1. Ho3Mn2O7 (Cmcm): PBE+U formation energy -3.1 eV/atom
2. ScVH2 (Pmmm): DFT (PBE) formation energy -0.2 eV/atom
3. TiTaCN (P4/mmm): DFT (PBEsol) formation energy -1.3 eV/atom
4. Ga4SeS3 (Pm): DFT (PBE) (remark: doubtful: it relaxed to a cell whose proportions differ from the given one's by over 8%) formation energy -0.6 eV/atom
5. Ba7Co4Ge9 (Fmm2, no. 42): DFT (PBE) formation energy -0.4 eV/atom
6. CdHgBr4 (P-4m2, no. 115): PET-OMat-S+D3(BJ) (machine-learned potential) formation energy -0.9 eV/atom
7. TiTaCSi (R3m, no. 160): DFT (r2SCAN) (remark: doubtful: it includes the strain energy of another functional's geometry) formation energy -0.6 eV/atom
8. HfTiZr2S8 (I-42m, no. 121): DFT (PBE) formation energy -1.3 eV/atom